Computed values

scandium indium nitride ScIn2N3 [P-3m1], (10-10) face, film thickness 8.5 Å; MACE-MPA-0 (machine-learned potential); E_surf 1.6 J/m^2
InSTe [Cmcm]; LDA; mean density of states in a window of roughly ±0.2 eV centred on EF 0.163 states/eV per atom
Pt-Ni-Cu compound Pt4NiCu4 [I4/mmm]; PET-OMat-S (machine-learned potential) (remark: without LO-TO splitting); top zone-centre optical mode 203 cm^-1
Pb4SSe4Sn [R3m], (11-20) face, film thickness 4.3 Å; PBEsol; E_surf 0.3 J/m^2
theta-MnN [I4/mmm], Cr substituting for Mn, 1 in 16; PBEsol; substitution energy E_sub -0.4 eV
orpiment (As2S3) [P2_1/c]; HSE06+D3(BJ); calculated largest gap near EF 2.789 eV; calculated energy gap between occupied and unoccupied states 2.789 eV; vs measured: band gap 2.6 eV (orpiment, approximate)
rock-salt PoSr; HSEsol; calculated energy band gap 2.2 eV
VSn3S6Se2 [Cm], neutral Se-on-Sn antisite (next to 4 S and 2 Se), 24-atom cell, from the pure elements; LDA (remark: doubtful: it includes the strain energy of another functional's geometry); energy of formation 1.6 eV
ordered La4PtSeTe1.5S0.5 [C2/m]; r2SCAN; mean density of states in a window of roughly ±0.4 eV centred on EF 0.697 states/eV per atom; La4PtSeS2–La4PtSeTe2 mixing energy (Imma endmembers as reference) 41.67 meV/atom
TaVMoC2 [R3m]; PBEsol; bulk elastic modulus 286 GPa
gallium aluminum nitride GaAl2N3 [P31m], (10-10) face, film thickness 9.4 Å; sX-LDA; electron affinity χ 3.2 eV
PuTa2Rh9 [P-3m1]; WC (remark: doubtful: it includes the strain energy of another functional's geometry); PuRh3–TaRh3 mixing energy (Pm-3m endmembers as reference) -62.81 meV/atom